PBEsol predicts that Ni₅PbAs (#123) has an average volume per atom of 13 Å³ per atom.